Calculated properties

Q: What does HSE06 (relaxed in HSE06) give for substitutional F at the O site in low-density amorphous InGaZnO4 (ρ = 5.53 g/cm³) (at an O site originally bonded to Ga at 1.91 Å, Zn at 2.01 Å, Zn at 2.03 Å, Zn at 2.19 Å) (remark: a learned potential made the glass; not checked against measurements; one site in one model)?
A: The transition level below conduction band (+1/-1) is -0.43 eV.